Simulation summary

TiTa3O6 (R-3); r2SCAN+U; average electron effective mass: 4.70 mₑ
CoAlSi (F-43m, cubic); r2SCAN meta-GGA; 450 nm reflectance: 44 %; 550 nm reflectance: 54 %; 633 nm reflectance: 65 %; 650 nm reflectance: 66 %
PdIn<sub>4</sub> (P4/mmm, tetragonal); r2SCAN meta-GGA; DOS at the Fermi level: 0.41 per eV per atom
Hf2Ni2AlBi (I-42d); r2SCAN meta-GGA; average electron effective mass: 0.59 mₑ
C8H17ClF2N3O2P (P-1); r2SCAN + spin-orbit coupling; valence-band spin splitting: 0.00 meV; linear spin-splitting coefficient for holes: 0.00 eV Å; energy separation of the spin-split conduction bands: 0.00 meV; spin-splitting coefficient α<sub>CB</sub>: 0.00 eV Å
Sr<sub>2</sub>Zn<sub>3</sub> (Cmcm, orthorhombic); r2SCAN meta-GGA; ε″ (interband, 3 eV): 3.2; ε″ (interband, 5 eV): 2.8
La<sub>3</sub>ZnAl (Cmcm, orthorhombic); r2SCAN meta-GGA; Al quadrupolar coupling constant C<sub>Q</sub> (absolute value): 0.343 MHz; highest-frequency Al NQR line: 0.093 MHz
C<sub>7</sub>H<sub>4</sub>O<sub>3</sub>Pb (P2<sub>1</sub>/c, monoclinic); r2SCAN+rVV10 shifted to the HSE06 gap; RI (long-wavelength limit): 1.92; electronic part of the relative permittivity (ε<sub>el</sub>): 3.70; real refractive index (589 nm): 1.99; long-wavelength refractive-index anisotropy: 0.164; Δn at 589 nm: 0.190; Abbe's number: 18